First-principles data

According to r²SCAN+rVV10, initially bare bixbyite Y2O3(111), after replacing 4.6 O per nm² by 2 Cl each (1.94 nm² cell) (remark: a rebuilt layer, which a real surface needn't reach; from a provisional projection) has a mean Cl-Y ICOHP for added Cl bonded to 3 Y of -2.44 eV and an ICOBI-derived mean bond order of Cl–Y bonds formed by added Cl having 3 Y in the first coordination shell of 0.35.